Relaxed structures from a DFT study of CH3CH2I adsorbed on Ir(111) precovered with 1.9 (MeCp) per nm²

They can include metastable forms and reference structures, such as a clean host or a free molecule. Learned potentials proposed many of the starting structures, and made any amorphous part.

A slab (C20H26IIr150), relaxed in rev-vdW-DF2 with the first 100 atoms held:
197
Lattice="13.643 0 0 -6.8215 11.8152 0 0 0 30" pbc="T T F"
Ir 1.364 0.788 6
Ir 4.093 0.788 6
Ir 6.821 0.788 6
Ir 9.55 0.788 6
Ir 12.279 0.788 6
Ir 0 3.151 6
Ir 2.729 3.151 6
Ir 5.457 3.151 6
Ir 8.186 3.151 6
Ir 10.914 3.151 6
Ir -1.364 5.514 6
Ir 1.364 5.514 6
Ir 4.093 5.514 6
Ir 6.822 5.514 6
Ir 9.55 5.514 6
Ir -2.729 7.877 6
Ir 0 7.877 6
Ir 2.729 7.877 6
Ir 5.457 7.877 6
Ir 8.186 7.877 6
Ir -4.093 10.24 6
Ir -1.364 10.24 6
Ir 1.364 10.24 6
Ir 4.093 10.24 6
Ir 6.822 10.24 6
Ir 0 0 8.228
Ir 2.729 0 8.228
Ir 5.457 0 8.228
Ir 8.186 0 8.228
Ir 10.914 0 8.228
Ir -1.364 2.363 8.228
Ir 1.364 2.363 8.228
Ir 4.093 2.363 8.228
Ir 6.822 2.363 8.228
Ir 9.55 2.363 8.228
Ir -2.729 4.726 8.228
Ir 0 4.726 8.228
Ir 2.729 4.726 8.228
Ir 5.457 4.726 8.228
Ir 8.186 4.726 8.228
Ir -4.093 7.089 8.228
Ir -1.364 7.089 8.228
Ir 1.364 7.089 8.228
Ir 4.093 7.089 8.228
Ir 6.821 7.089 8.228
Ir -5.457 9.452 8.228
Ir -2.729 9.452 8.228
Ir 0 9.452 8.228
Ir 2.729 9.452 8.228
Ir 5.457 9.452 8.228
Ir 0 1.575 10.456
Ir 2.729 1.575 10.456
Ir 5.457 1.575 10.456
Ir 8.186 1.575 10.456
Ir 10.914 1.575 10.456
Ir -1.364 3.938 10.456
Ir 1.364 3.938 10.456
Ir 4.093 3.938 10.456
Ir 6.822 3.938 10.456
Ir 9.55 3.938 10.456
Ir -2.729 6.301 10.456
Ir 0 6.301 10.456
Ir 2.729 6.301 10.456
Ir 5.457 6.301 10.456
Ir 8.186 6.301 10.456
Ir -4.093 8.665 10.456
Ir -1.364 8.665 10.456
Ir 1.364 8.665 10.456
Ir 4.093 8.665 10.456
Ir 6.821 8.665 10.456
Ir -5.457 11.027 10.456
Ir -2.729 11.027 10.456
Ir 0 11.027 10.456
Ir 2.729 11.027 10.456
Ir 5.457 11.027 10.456
Ir 1.364 0.788 12.684
Ir 4.093 0.788 12.684
Ir 6.821 0.788 12.684
Ir 9.55 0.788 12.684
Ir 12.279 0.788 12.684
Ir 0 3.151 12.684
Ir 2.729 3.151 12.684
Ir 5.457 3.151 12.684
Ir 8.186 3.151 12.684
Ir 10.914 3.151 12.684
Ir -1.364 5.514 12.684
Ir 1.364 5.514 12.684
Ir 4.093 5.514 12.684
Ir 6.822 5.514 12.684
Ir 9.55 5.514 12.684
Ir -2.729 7.877 12.684
Ir 0 7.877 12.684
Ir 2.729 7.877 12.684
Ir 5.457 7.877 12.684
Ir 8.186 7.877 12.684
Ir -4.093 10.24 12.684
Ir -1.364 10.24 12.684
Ir 1.364 10.24 12.684
Ir 4.093 10.24 12.684
Ir 6.822 10.24 12.684
Ir 1.36 2.364 14.906
Ir 4.098 2.358 14.881
Ir 6.825 2.376 14.912
Ir 9.553 2.366 14.913
Ir 12.274 2.356 14.895
Ir 0.002 4.719 14.91
Ir 2.72 4.719 14.902
Ir 5.481 4.715 14.905
Ir 8.185 4.727 14.911
Ir 10.903 4.725 14.897
Ir -1.369 7.106 14.912
Ir 1.361 7.093 14.88
Ir 4.097 7.092 14.895
Ir 6.843 7.079 14.906
Ir 9.541 7.092 14.931
Ir -5.451 9.448 14.898
Ir -0.018 9.445 14.905
Ir -2.727 9.452 14.911
Ir 2.727 9.477 14.906
Ir 5.459 9.471 14.91
Ir -4.077 11.809 14.916
Ir -1.377 11.804 14.907
Ir 1.372 11.808 14.919
Ir 4.092 11.813 14.91
Ir 6.811 11.8 14.916
Ir 8.149 1.556 17.038
Ir -2.692 6.279 17.041
Ir 5.425 6.319 17.041
Ir 4.084 8.624 17.047
Ir 0.011 11.032 17.046
Ir 0.016 1.579 17.052
Ir 2.738 1.591 17.074
Ir 5.43 1.593 17.067
Ir 10.927 1.59 17.13
Ir -1.371 3.94 17.064
Ir 4.085 3.931 17.054
Ir 9.569 3.933 17.134
Ir 0.009 6.309 17.067
Ir 2.734 6.315 17.068
Ir 1.365 8.637 17.065
Ir -4.109 8.675 17.137
Ir 6.828 8.667 17.057
Ir -5.47 11.037 17.055
Ir 1.362 3.949 17.168
Ir 6.783 3.915 17.306
Ir 8.171 6.314 17.28
Ir -1.341 8.655 17.299
Ir 2.704 11.016 17.279
Ir 5.488 11.008 17.306
Ir -2.736 11.07 17.306
C 10.914 1.039 19.183
C 9.077 4.2 19.18
C -3.62 8.94 19.189
C 9.727 0.129 19.265
C 12.095 0.129 19.283
C 7.701 3.625 19.279
C 8.874 5.678 19.262
C 7.468 5.973 19.321
C -2.23 8.383 19.277
C -1.282 9.465 19.329
C -3.439 10.42 19.283
C 3.351 10.577 19.318
C 6.717 4.676 19.368
C 4.849 10.569 19.365
C -2.04 10.757 19.37
H 8.774 0.468 19.675
H 13.044 0.481 19.695
H 7.527 2.63 19.696
H 9.647 6.327 19.671
H -2.029 7.393 19.694
H -4.225 11.063 19.686
H 6.317 0.39 19.849
H 10.92 1.93 19.822
I 1.339 3.662 19.829
H 9.856 3.77 19.823
H 0.049 5.981 19.812
H 7.049 6.871 19.779
H -4.39 8.496 19.835
H -0.291 9.388 19.781
H 2.78 9.763 19.77
H 4.71 5.322 19.86
H 2.443 6.733 19.864
H 5.258 8.505 19.869
H 6.657 9.599 20.042
H 4.652 0.981 20.067
H 4.988 3.579 20.063
C 5.305 0.102 20.173
C 5.45 4.571 20.173
C 5.567 9.519 20.17
C 0.73 5.645 20.612
C 1.909 6.563 20.815
H 5.682 4.734 21.243
H 1.542 7.545 21.164
H 5.328 9.65 21.242
H -1.474 11.636 21.242
H 0.174 5.406 21.528
H 2.616 6.176 21.563

A slab (C20H26IIr150), relaxed in rev-vdW-DF2 with the first 100 atoms held:
197
Lattice="13.643 0 0 -6.8215 11.8152 0 0 0 30" pbc="T T F"
Ir 1.364 0.788 6
Ir 4.093 0.788 6
Ir 6.821 0.788 6
Ir 9.55 0.788 6
Ir 12.279 0.788 6
Ir 0 3.151 6
Ir 2.729 3.151 6
Ir 5.457 3.151 6
Ir 8.186 3.151 6
Ir 10.914 3.151 6
Ir -1.364 5.514 6
Ir 1.364 5.514 6
Ir 4.093 5.514 6
Ir 6.822 5.514 6
Ir 9.55 5.514 6
Ir -2.729 7.877 6
Ir 0 7.877 6
Ir 2.729 7.877 6
Ir 5.457 7.877 6
Ir 8.186 7.877 6
Ir -4.093 10.24 6
Ir -1.364 10.24 6
Ir 1.364 10.24 6
Ir 4.093 10.24 6
Ir 6.822 10.24 6
Ir 0 0 8.228
Ir 2.729 0 8.228
Ir 5.457 0 8.228
Ir 8.186 0 8.228
Ir 10.914 0 8.228
Ir -1.364 2.363 8.228
Ir 1.364 2.363 8.228
Ir 4.093 2.363 8.228
Ir 6.822 2.363 8.228
Ir 9.55 2.363 8.228
Ir -2.729 4.726 8.228
Ir 0 4.726 8.228
Ir 2.729 4.726 8.228
Ir 5.457 4.726 8.228
Ir 8.186 4.726 8.228
Ir -4.093 7.089 8.228
Ir -1.364 7.089 8.228
Ir 1.364 7.089 8.228
Ir 4.093 7.089 8.228
Ir 6.821 7.089 8.228
Ir -5.457 9.452 8.228
Ir -2.729 9.452 8.228
Ir 0 9.452 8.228
Ir 2.729 9.452 8.228
Ir 5.457 9.452 8.228
Ir 0 1.575 10.456
Ir 2.729 1.575 10.456
Ir 5.457 1.575 10.456
Ir 8.186 1.575 10.456
Ir 10.914 1.575 10.456
Ir -1.364 3.938 10.456
Ir 1.364 3.938 10.456
Ir 4.093 3.938 10.456
Ir 6.822 3.938 10.456
Ir 9.55 3.938 10.456
Ir -2.729 6.301 10.456
Ir 0 6.301 10.456
Ir 2.729 6.301 10.456
Ir 5.457 6.301 10.456
Ir 8.186 6.301 10.456
Ir -4.093 8.665 10.456
Ir -1.364 8.665 10.456
Ir 1.364 8.665 10.456
Ir 4.093 8.665 10.456
Ir 6.821 8.665 10.456
Ir -5.457 11.027 10.456
Ir -2.729 11.027 10.456
Ir 0 11.027 10.456
Ir 2.729 11.027 10.456
Ir 5.457 11.027 10.456
Ir 1.364 0.788 12.684
Ir 4.093 0.788 12.684
Ir 6.821 0.788 12.684
Ir 9.55 0.788 12.684
Ir 12.279 0.788 12.684
Ir 0 3.151 12.684
Ir 2.729 3.151 12.684
Ir 5.457 3.151 12.684
Ir 8.186 3.151 12.684
Ir 10.914 3.151 12.684
Ir -1.364 5.514 12.684
Ir 1.364 5.514 12.684
Ir 4.093 5.514 12.684
Ir 6.822 5.514 12.684
Ir 9.55 5.514 12.684
Ir -2.729 7.877 12.684
Ir 0 7.877 12.684
Ir 2.729 7.877 12.684
Ir 5.457 7.877 12.684
Ir 8.186 7.877 12.684
Ir -4.093 10.24 12.684
Ir -1.364 10.24 12.684
Ir 1.364 10.24 12.684
Ir 4.093 10.24 12.684
Ir 6.822 10.24 12.684
Ir 0 -0.001 14.9
Ir 5.459 0.023 14.904
Ir 8.184 0.022 14.901
Ir -1.357 2.36 14.912
Ir 1.358 2.359 14.909
Ir 4.108 2.358 14.914
Ir 6.822 2.363 14.912
Ir 9.535 2.358 14.914
Ir -2.732 4.744 14.915
Ir 0.003 4.729 14.882
Ir 2.732 4.74 14.915
Ir 5.463 4.73 14.916
Ir 8.182 4.729 14.916
Ir -4.093 7.089 14.912
Ir -1.385 7.078 14.905
Ir 1.384 7.079 14.904
Ir 4.092 7.088 14.911
Ir 6.821 7.081 14.917
Ir -5.446 9.443 14.914
Ir -2.744 9.44 14.9
Ir 2.75 9.439 14.906
Ir 5.446 9.441 14.912
Ir -0.002 9.454 14.9
Ir -4.089 11.812 14.882
Ir 4.093 11.812 14.882
Ir 4.059 3.915 17.04
Ir 9.589 3.921 17.043
Ir -1.335 8.686 17.043
Ir 1.331 8.679 17.041
Ir 6.818 8.704 17.038
Ir 0.004 10.992 17.043
Ir 2.726 1.56 17.066
Ir 10.914 1.562 17.066
Ir -1.351 3.946 17.072
Ir 1.346 3.941 17.074
Ir 6.82 3.941 17.127
Ir 0 6.281 17.06
Ir 5.46 6.302 17.125
Ir 8.185 6.299 17.129
Ir -5.445 11.04 17.072
Ir -2.749 11.037 17.063
Ir 2.743 11.042 17.058
Ir 5.443 11.036 17.071
Ir -0.006 1.583 17.174
Ir 5.421 1.558 17.305
Ir 8.21 1.56 17.287
Ir -2.696 6.289 17.313
Ir 2.7 6.287 17.289
Ir -4.1 8.698 17.276
Ir 4.087 8.703 17.303
C 6.83 3.396 19.18
C 4.989 6.576 19.178
C 8.652 6.588 19.181
C 7.558 1.115 19.322
C 5.642 2.492 19.28
C 8.011 2.479 19.269
C 3.609 6.004 19.268
C 10.036 6.026 19.286
C 2.647 7.072 19.323
C 4.792 8.055 19.277
C 8.84 8.072 19.263
C -3.399 8.377 19.318
C 6.06 1.114 19.365
C -2.636 7.09 19.366
C 3.388 8.375 19.364
H 4.693 2.839 19.696
H 8.969 2.811 19.674
H 3.432 5.008 19.675
H 10.215 5.036 19.712
H 5.564 8.708 19.693
H 8.067 8.73 19.661
H 8.127 0.302 19.777
I -0.023 1.097 19.798
H 1.364 4.021 19.806
H 6.838 4.281 19.829
H 5.755 6.131 19.826
H 7.887 6.147 19.832
H 1.66 6.982 19.783
H -2.991 9.282 19.77
H -0.667 7.816 19.888
H 1.81 9.762 19.874
H -1.187 10.871 19.873
H 4.243 0.161 20.046
H -0.855 6.05 20.007
H 3.459 10.426 20.041
H -1.067 3.529 20.088
C 5.333 0.072 20.172
C -1.364 7.01 20.167
C 2.843 9.523 20.17
C -0.321 3.075 20.757
C 0.972 3.847 20.825
H 5.576 0.204 21.243
H -1.601 7.113 21.244
H 2.842 9.248 21.242
H 0.793 4.833 21.288
H 1.737 3.324 21.416
H -0.762 2.832 21.732

A slab (C20H26IIr150), relaxed in rev-vdW-DF2 with the first 100 atoms held:
197
Lattice="13.643 0 0 -6.8215 11.8152 0 0 0 30" pbc="T T F"
Ir 1.364 0.788 6
Ir 4.093 0.788 6
Ir 6.821 0.788 6
Ir 9.55 0.788 6
Ir 12.279 0.788 6
Ir 0 3.151 6
Ir 2.729 3.151 6
Ir 5.457 3.151 6
Ir 8.186 3.151 6
Ir 10.914 3.151 6
Ir -1.364 5.514 6
Ir 1.364 5.514 6
Ir 4.093 5.514 6
Ir 6.822 5.514 6
Ir 9.55 5.514 6
Ir -2.729 7.877 6
Ir 0 7.877 6
Ir 2.729 7.877 6
Ir 5.457 7.877 6
Ir 8.186 7.877 6
Ir -4.093 10.24 6
Ir -1.364 10.24 6
Ir 1.364 10.24 6
Ir 4.093 10.24 6
Ir 6.822 10.24 6
Ir 0 0 8.228
Ir 2.729 0 8.228
Ir 5.457 0 8.228
Ir 8.186 0 8.228
Ir 10.914 0 8.228
Ir -1.364 2.363 8.228
Ir 1.364 2.363 8.228
Ir 4.093 2.363 8.228
Ir 6.822 2.363 8.228
Ir 9.55 2.363 8.228
Ir -2.729 4.726 8.228
Ir 0 4.726 8.228
Ir 2.729 4.726 8.228
Ir 5.457 4.726 8.228
Ir 8.186 4.726 8.228
Ir -4.093 7.089 8.228
Ir -1.364 7.089 8.228
Ir 1.364 7.089 8.228
Ir 4.093 7.089 8.228
Ir 6.821 7.089 8.228
Ir -5.457 9.452 8.228
Ir -2.729 9.452 8.228
Ir 0 9.452 8.228
Ir 2.729 9.452 8.228
Ir 5.457 9.452 8.228
Ir 0 1.575 10.456
Ir 2.729 1.575 10.456
Ir 5.457 1.575 10.456
Ir 8.186 1.575 10.456
Ir 10.914 1.575 10.456
Ir -1.364 3.938 10.456
Ir 1.364 3.938 10.456
Ir 4.093 3.938 10.456
Ir 6.822 3.938 10.456
Ir 9.55 3.938 10.456
Ir -2.729 6.301 10.456
Ir 0 6.301 10.456
Ir 2.729 6.301 10.456
Ir 5.457 6.301 10.456
Ir 8.186 6.301 10.456
Ir -4.093 8.665 10.456
Ir -1.364 8.665 10.456
Ir 1.364 8.665 10.456
Ir 4.093 8.665 10.456
Ir 6.821 8.665 10.456
Ir -5.457 11.027 10.456
Ir -2.729 11.027 10.456
Ir 0 11.027 10.456
Ir 2.729 11.027 10.456
Ir 5.457 11.027 10.456
Ir 1.364 0.788 12.684
Ir 4.093 0.788 12.684
Ir 6.821 0.788 12.684
Ir 9.55 0.788 12.684
Ir 12.279 0.788 12.684
Ir 0 3.151 12.684
Ir 2.729 3.151 12.684
Ir 5.457 3.151 12.684
Ir 8.186 3.151 12.684
Ir 10.914 3.151 12.684
Ir -1.364 5.514 12.684
Ir 1.364 5.514 12.684
Ir 4.093 5.514 12.684
Ir 6.822 5.514 12.684
Ir 9.55 5.514 12.684
Ir -2.729 7.877 12.684
Ir 0 7.877 12.684
Ir 2.729 7.877 12.684
Ir 5.457 7.877 12.684
Ir 8.186 7.877 12.684
Ir -4.093 10.24 12.684
Ir -1.364 10.24 12.684
Ir 1.364 10.24 12.684
Ir 4.093 10.24 12.684
Ir 6.822 10.24 12.684
Ir 8.191 0.002 14.904
Ir 10.918 0.002 14.915
Ir 1.359 2.363 14.909
Ir 4.1 2.36 14.879
Ir 6.825 2.376 14.912
Ir 9.562 2.37 14.924
Ir 12.265 2.353 14.902
Ir 0.002 4.718 14.91
Ir 2.721 4.721 14.902
Ir 5.483 4.716 14.905
Ir 8.184 4.73 14.912
Ir 10.903 4.724 14.897
Ir -1.369 7.106 14.911
Ir 1.36 7.093 14.88
Ir 4.098 7.09 14.891
Ir 6.843 7.08 14.906
Ir 9.541 7.093 14.93
Ir -5.45 9.448 14.897
Ir -0.019 9.445 14.905
Ir -2.726 9.453 14.913
Ir 2.729 9.467 14.899
Ir 5.465 9.474 14.918
Ir -4.077 11.809 14.917
Ir -1.375 11.804 14.906
Ir 6.811 11.806 14.905
Ir 0.018 1.578 17.043
Ir 8.151 1.555 17.038
Ir -2.691 6.282 17.041
Ir 5.425 6.318 17.04
Ir 0.024 11.036 17.044
Ir 2.736 1.59 17.074
Ir 5.436 1.593 17.068
Ir 4.086 3.929 17.054
Ir 9.564 3.946 17.134
Ir -1.371 3.952 17.06
Ir 0.009 6.31 17.066
Ir 2.734 6.316 17.067
Ir 1.375 8.643 17.068
Ir 4.083 8.625 17.05
Ir -4.108 8.68 17.139
Ir 6.829 8.669 17.063
Ir -5.468 11.034 17.05
Ir 1.364 3.948 17.165
Ir 2.709 10.999 17.159
Ir 10.913 1.584 17.253
Ir 6.78 3.92 17.309
Ir 8.17 6.321 17.281
Ir -1.338 8.656 17.293
Ir 5.477 10.988 17.312
Ir -2.732 11.072 17.305
C 9.066 4.215 19.184
C -3.612 8.95 19.19
C 3.249 11.294 19.2
C 12.394 0.038 19.325
C 10.226 0.963 19.254
C 11.621 1.309 19.3
C 7.685 3.645 19.282
C 8.867 5.694 19.264
C 7.461 5.993 19.32
C -2.226 8.384 19.274
C -1.271 9.46 19.323
C -3.421 10.429 19.285
C 4.648 10.747 19.332
C 6.706 4.701 19.368
C -2.019 10.757 19.367
H 9.434 1.597 19.651
H 12.019 2.228 19.732
H 7.497 2.654 19.705
H 9.642 6.341 19.672
H -2.03 7.393 19.688
H 4.271 8.646 19.723
H -4.2 11.077 19.693
I 1.361 3.674 19.829
H 9.845 3.787 19.83
H 0.046 5.982 19.816
H 2.432 6.748 19.847
H 7.042 6.896 19.772
H -4.385 8.512 19.837
H -0.278 9.375 19.771
H 6.568 11.803 19.772
H 6.365 0.358 19.851
H 4.702 5.356 19.86
H 2.486 10.847 19.854
H 4.71 0.989 20.048
H 5.944 9.168 20.037
H 4.971 3.611 20.06
C 4.891 9.478 20.101
C 5.343 0.097 20.166
C 5.438 4.6 20.171
C 0.734 5.654 20.612
C 1.906 6.582 20.803
H 1.537 7.566 21.145
H 5.67 4.761 21.241
H 4.629 9.644 21.163
H -1.454 11.637 21.237
H 0.187 5.409 21.532
H 2.621 6.205 21.549

A slab (C20H26IIr150), relaxed in rev-vdW-DF2 with the first 100 atoms held:
197
Lattice="13.643 0 0 -6.8215 11.8152 0 0 0 30" pbc="T T F"
Ir 1.364 0.788 6
Ir 4.093 0.788 6
Ir 6.821 0.788 6
Ir 9.55 0.788 6
Ir 12.279 0.788 6
Ir 0 3.151 6
Ir 2.729 3.151 6
Ir 5.457 3.151 6
Ir 8.186 3.151 6
Ir 10.914 3.151 6
Ir -1.364 5.514 6
Ir 1.364 5.514 6
Ir 4.093 5.514 6
Ir 6.822 5.514 6
Ir 9.55 5.514 6
Ir -2.729 7.877 6
Ir 0 7.877 6
Ir 2.729 7.877 6
Ir 5.457 7.877 6
Ir 8.186 7.877 6
Ir -4.093 10.24 6
Ir -1.364 10.24 6
Ir 1.364 10.24 6
Ir 4.093 10.24 6
Ir 6.822 10.24 6
Ir 0 0 8.228
Ir 2.729 0 8.228
Ir 5.457 0 8.228
Ir 8.186 0 8.228
Ir 10.914 0 8.228
Ir -1.364 2.363 8.228
Ir 1.364 2.363 8.228
Ir 4.093 2.363 8.228
Ir 6.822 2.363 8.228
Ir 9.55 2.363 8.228
Ir -2.729 4.726 8.228
Ir 0 4.726 8.228
Ir 2.729 4.726 8.228
Ir 5.457 4.726 8.228
Ir 8.186 4.726 8.228
Ir -4.093 7.089 8.228
Ir -1.364 7.089 8.228
Ir 1.364 7.089 8.228
Ir 4.093 7.089 8.228
Ir 6.821 7.089 8.228
Ir -5.457 9.452 8.228
Ir -2.729 9.452 8.228
Ir 0 9.452 8.228
Ir 2.729 9.452 8.228
Ir 5.457 9.452 8.228
Ir 0 1.575 10.456
Ir 2.729 1.575 10.456
Ir 5.457 1.575 10.456
Ir 8.186 1.575 10.456
Ir 10.914 1.575 10.456
Ir -1.364 3.938 10.456
Ir 1.364 3.938 10.456
Ir 4.093 3.938 10.456
Ir 6.822 3.938 10.456
Ir 9.55 3.938 10.456
Ir -2.729 6.301 10.456
Ir 0 6.301 10.456
Ir 2.729 6.301 10.456
Ir 5.457 6.301 10.456
Ir 8.186 6.301 10.456
Ir -4.093 8.665 10.456
Ir -1.364 8.665 10.456
Ir 1.364 8.665 10.456
Ir 4.093 8.665 10.456
Ir 6.821 8.665 10.456
Ir -5.457 11.027 10.456
Ir -2.729 11.027 10.456
Ir 0 11.027 10.456
Ir 2.729 11.027 10.456
Ir 5.457 11.027 10.456
Ir 1.364 0.788 12.684
Ir 4.093 0.788 12.684
Ir 6.821 0.788 12.684
Ir 9.55 0.788 12.684
Ir 12.279 0.788 12.684
Ir 0 3.151 12.684
Ir 2.729 3.151 12.684
Ir 5.457 3.151 12.684
Ir 8.186 3.151 12.684
Ir 10.914 3.151 12.684
Ir -1.364 5.514 12.684
Ir 1.364 5.514 12.684
Ir 4.093 5.514 12.684
Ir 6.822 5.514 12.684
Ir 9.55 5.514 12.684
Ir -2.729 7.877 12.684
Ir 0 7.877 12.684
Ir 2.729 7.877 12.684
Ir 5.457 7.877 12.684
Ir 8.186 7.877 12.684
Ir -4.093 10.24 12.684
Ir -1.364 10.24 12.684
Ir 1.364 10.24 12.684
Ir 4.093 10.24 12.684
Ir 6.822 10.24 12.684
Ir -0.001 0.001 14.908
Ir 2.715 0.001 14.906
Ir 5.462 0.003 14.893
Ir -1.36 2.381 14.905
Ir 1.366 2.389 14.908
Ir 4.092 2.377 14.894
Ir 6.822 2.381 14.912
Ir 9.552 2.362 14.878
Ir -2.714 4.716 14.913
Ir 0.003 4.724 14.912
Ir 2.725 4.72 14.929
Ir 5.456 4.73 14.913
Ir 8.165 4.72 14.909
Ir -1.346 7.082 14.897
Ir 1.363 7.09 14.926
Ir 4.099 7.093 14.931
Ir 6.799 7.075 14.904
Ir 9.548 7.083 14.893
Ir 0.028 9.433 14.91
Ir 5.449 9.442 14.897
Ir -5.461 9.459 14.904
Ir -2.722 9.452 14.885
Ir 2.726 9.451 14.911
Ir 1.382 11.8 14.909
Ir 4.079 11.808 14.909
Ir -0.002 1.555 17.044
Ir -2.761 6.324 17.049
Ir 2.728 6.301 17.031
Ir 8.216 6.329 17.045
Ir -0.035 11.039 17.041
Ir 5.471 11.045 17.049
Ir 5.456 1.535 17.054
Ir 2.746 1.567 17.064
Ir 8.199 1.59 17.06
Ir 10.892 1.586 17.066
Ir 4.093 3.912 17.133
Ir 9.548 3.918 17.06
Ir -0.024 6.314 17.133
Ir -4.075 8.653 17.071
Ir -1.391 8.668 17.066
Ir 4.114 8.686 17.136
Ir 6.827 8.667 17.062
Ir -2.716 11.026 17.07
Ir -5.455 11.023 17.163
Ir -1.416 3.924 17.307
Ir 1.361 3.917 17.288
Ir 6.858 3.911 17.309
Ir 5.471 6.313 17.279
Ir 1.343 8.675 17.284
Ir 2.726 11.08 17.311
C 4.579 4.195 19.184
C -0.024 5.76 19.184
C 3.627 8.969 19.187
C 0.687 3.472 19.326
C 5.954 3.622 19.285
C 1.15 4.833 19.269
C -1.215 4.867 19.28
C 4.782 5.678 19.261
C 6.19 5.969 19.318
C 2.246 8.395 19.264
C 1.282 9.462 19.319
C 3.427 10.445 19.287
C -0.811 3.486 19.373
C 6.938 4.673 19.369
C 2.022 10.764 19.369
H 6.12 2.622 19.693
H -2.164 5.231 19.681
H 2.102 5.153 19.693
H 4.024 6.338 19.684
H 2.06 7.407 19.685
H 4.203 11.094 19.7
H 12.307 1.437 19.845
H 1.251 2.654 19.781
H 3.811 3.747 19.829
H -0.024 6.651 19.826
H 6.612 6.872 19.767
H 4.404 8.533 19.831
H 0.291 9.37 19.77
I -5.705 11.053 19.831
H -2.45 11.132 19.802
H 7.264 0.345 19.864
H 8.941 5.329 19.863
H -3.915 9.081 19.894
H 8.912 0.996 20.055
H 10.997 2.615 20.097
H 8.669 3.578 20.051
C 8.292 0.096 20.173
C 12.083 2.461 20.18
C 8.207 4.568 20.171
C -4.006 9.884 20.642
C -2.762 10.722 20.779
H -1.937 10.083 21.143
H -1.272 2.549 21.245
H 7.977 4.72 21.242
H 1.453 11.633 21.244
H -2.893 11.552 21.488
H -4.401 9.496 21.59
